Compound, System, Method, Remark, Result
one NH3 molecule on free-standing monolayer h-BN with a ten-atom hole (two fused rings) whose 8 rim atoms each carry one H, "the relaxed defect's two sides differ, and one is called the upper", HSE06-D3(BJ) on r2SCAN+rVV10 geometries, "r2SCAN+rVV10 missed its lab check on the few such cases measured; a lower path may be missing; partly strain, at r2SCAN+rVV10's lattice constant", permeation transition-state energy relative to the gas phase 0.051 eV; barrier to pass through the sheet from its physisorption well on the upper side 0.337 eV
"one CH4 molecule on free-standing nanoporous graphene (one C6 ring removed, 6 pore-edge C atoms replaced by N)", -, HSE06-D3(BJ) on r2SCAN+rVV10 geometries, "r2SCAN+rVV10 missed its lab check on the few such cases measured; one such state, which may not be the lowest", energy relative to the free gas (dissociated and chemisorbed) -0.60 eV